According to WC, ZnPt2Ga [No. 139] has a density of states within about 0.2 eV of the Fermi level of 0.225 states/eV per atom, a mean Fermi velocity of 10.74 10⁵ m/s, a Drude plasma energy (mean over directions) of 7.219 eV, a Drude plasma energy (in the basal plane) of 5.914 eV, a Drude plasma energy (along c) of 9.295 eV and a resistivity times mean free path, ρλ (mean over directions) of 11.15 10⁻¹⁶ Ω m².
At the DFT-PBEsol level, RbBa2TaO5 [No. 71] shows a volume of 17 Å³ per atom.
At the r²SCAN+SOC level, Ta4W [No. 87] shows a density of states within about 0.2 eV of the Fermi level of 1.025 states/eV per atom.
At the optPBE-vdW level, NiAlGe [F-43m] shows a density of states within about 0.2 eV of the Fermi level of 0.357 states/eV per atom, a mean Fermi velocity of 8.671 10⁵ m/s, a Drude plasma energy (mean over directions) of 7.015 eV and a resistivity times mean free path, ρλ (mean over directions) of 9.159 10⁻¹⁶ Ω m².